Computed values

Cl-terminated Si(001)-(2×1) under −1.5% in-plane strain, reaction H2(g) + Cl* → H* + HCl(g) (exchange with a surface group; the two bonds swap partners) at a surface Si atom, 2.29 nm² slab cell; r²SCAN+rVV10; new H-Si bond length in the product 1.49 Å